| crystal | symmetry | functional | E_form [eV/atom] |
|---|---|---|---|
| orthorhombic Bi4 Cd2 Ga1 Ta1 | Pmm2 | rev-vdW-DF2 | 0.45 |